Calculated properties

Calculations on LiMgP (lithium magnesium phosphide) in Pnma, No. 62 with LAK yield a net magnetic moment μ of 0.0 Bohr magnetons per atom.
With PBE, we obtain for RuIn3 intermetallic in P42/mnm, No. 136 a theoretical density of 8.00 g/cm3, a ΔE vs. competing phases of -141 meV atom⁻¹ and a cohesive energy of 3.57 eV per atom.